| crystal | space group | functional | spin moment of Ce [μB] |
|---|---|---|---|
| CeIr2 | Fd-3m | r2SCAN+D4 | 0.32 |